Simulation summary

At the PBE level, neutral antisite cobalt on the titanium sublattice (CoTi) in Co<sub>4</sub>NbTi [F-43m, no. 216] (24-atom supercell, referenced to the pure elements) shows a formation energy of 0.96 eV. According to PBEsol, PtHfGe<sub>2</sub> [Pmn2<sub>1</sub>, no. 31] has a volume of 17.5 Å³/atom. According to PBEsol, Pt4GeSi [C2/m] has a formation energy of -0.57 eV/atom. According to HSE06@PBE, a sheet of BiSbTe3 [R3m] (3 layers) (remark: doubtful) has an ionization potential of 4.83 eV. Experimentally, In0.5Al0.5N (alloy, wurtzite, P63mc) has an optical gap of 2.56 eV (film, sputtered on sapphire, degenerate n-type 10^20-10^21 cm-3, Burstein-Moss shifted). According to BLYP+D3, ordered In<sub>0.5</sub>Al<sub>0.5</sub>N(010) [Cm, no. 8] (thickness t = 5.0 Å) has a calculated smallest direct gap of 0.792 eV. According to HSEsol, a freestanding sheet of SnGeSb<sub>4</sub>Te<sub>8</sub> [C2/m, no. 12] (2-layer) has a calculated smallest direct gap of 0.562 eV. At the MS2 level, BiV<sub>6</sub>Sb<sub>3</sub> [R3m, no. 160] (remark: doubtful: it includes the strain energy of another functional's geometry) shows a formation energy of -0.17 eV/atom. According to PBE, neutral antisite arsenic on the indium sublattice (AsIn) in wurtzite InAs [P6<sub>3</sub>mc, no. 186] (-3% biaxial (0001) strain, 36-atom supercell, In-rich conditions) (remark: doubtful) has a formation energy of 1.78 eV. According to r2SCAN, Al5GaNP2As3 [Cm] has an electron effective mass of 0.16 m_e. At the LDA level, a freestanding sheet of GaSe [C2/m, no. 12] (2-layer) shows an electron effective mass of 0.28 m_e. According to PBE, tantalum incorporated on the titanium sublattice (TaTi) in h-Al<sub>2</sub>Ti (1 in every 12 substituted) has a density of states within about 0.4 eV of the Fermi level of 0.466 states/eV per atom. At the PBEsol level, a neutral gallium vacancy (VGa) in zinc-blende GaAs (Ga-rich limit, 32-atom supercell) shows a formation energy of 3.37 eV. At the rev-vdW-DF2 level, a freestanding sheet of PbBr<sub>2</sub> [P6<sub>3</sub>mc, no. 186] (3-layer) shows a cleavage energy of 0.18 J/m2. At the PBEsol level, WNbSi<sub>4</sub>(100) [C2/m, no. 12] (thickness t = 4.0 Å) shows a calculated band gap of 0.00 eV. According to r2SCAN, Ta<sub>2</sub>HfGe<sub>6</sub>(001) [C222, no. 21] (thickness t = 6.8 Å) has a surface energy of 1.99 J/m2. According to PBE, the (11-20) surface of ScZnAlO4 [R3m] (4.9 Å film) (remark: doubtful: it includes the strain energy of another functional's geometry) has a surface energy of 0.59 J/m2. According to LDA, HfBa<sub>2</sub>Si<sub>2</sub>O<sub>8</sub> [P4bm, no. 100] has a formation energy of -3.36 eV/atom. At the PBEsol level, MoW<sub>2</sub>Si<sub>4</sub>Ge<sub>2</sub>(001) [C2, no. 5] (thickness t = 6.7 Å) shows a work function of 4.48 eV. When undoped WS2 (2H, P63/mmc) is measured, the band gap is 1.3 eV (indirect). According to HSE06, a neutral sulfur vacancy (VS) in 2H-WS<sub>2</sub> [P6<sub>3</sub>/mmc, no. 194] (24-atom simulation cell, +2% equibiaxial strain parallel to (0001)) has a calculated widest gap near the Fermi level of 0.748 eV and a calculated gap between filled and empty levels of 0.748 eV. At the PBE level, the (0001) surface of hcp Ir [P63/mmc] (6.7 Å film) shows a surface energy of 2.22 J/m2. According to AM05, a neutral hydrogen interstitial defect (H<sub>i</sub>) in SnSSe [I4<sub>1</sub>md, no. 109] (24-atom supercell, referenced to the pure elements) (remark: doubtful: it includes the strain energy of another functional's geometry) has a formation energy of 0.33 eV. According to PBE, wurtzite AlN [P6<sub>3</sub>mc, no. 186] has an electron effective mass of 0.30 m_e. At the PBE+D3 level, the (10-10) surface of ZnAl2 [P-3m1] (9.7 Å film) shows a work function of 4.12 eV. At the PBEsol level, a freestanding sheet of NbTaS<sub>2</sub>Se<sub>2</sub> shows a density of states within about 0.4 eV of the Fermi level of 0.498 states/eV per atom.